Simulation summary

| Formula | Space group | Method | Result | observed |
|---|---|---|---|---|
| RbSrAs | P6_3/mmc, hexagonal | HSE | theoretical direct gap E_g^dir 1.36 eV | - |
| Sr8H8I5Br3 | P4mm, tetragonal | HSE | theoretical direct gap E_g^dir 4.21 eV | - |
| zinc-blende MnTe | - | HSE | theoretical direct gap E_g^dir 2.79 eV | MnTe (zincblende, F-43m): band gap 3.2 eV (film, metastable, MBE-grown) |
| 3R-LaCuO2 | - | HSE | theoretical direct gap E_g^dir 3.94 eV | - |
| PbNiF8 | R-3 | HSE | theoretical direct gap E_g^dir 3.26 eV | - |
| Li2Hg2Te3 | Imm2, orthorhombic | HSE | theoretical direct gap E_g^dir 1.22 eV | - |
| Pb2AlSbO6 | R3m, rhombohedral | HSE | theoretical direct gap E_g^dir 4.00 eV; mass density 9.13 g/cm³; formation energy ΔE_cp relative to the most competing phases 95 meV per atom | - |
| BaRe2O8 | I-4 | HSE | theoretical direct gap E_g^dir 5.56 eV | - |